Compound & System & Theory & Remark & Activation barrier (from the adsorbed state) [eV] \\
\hline
bare tungsten(110) & reaction Mo(C6H6)2 → C12H11Mo* + H* (by C-H scission) at a full inhibitor layer of (dimethylamino)trimethylsilane (bound by SiMe3(NMe2) → SiC5H14N* + ½ H2; 2.0 per nm²), less one molecule per cell,, lateral cell area: 1.48 nm² & r2SCAN+rVV10 & not checked against measurements & 0.07 \\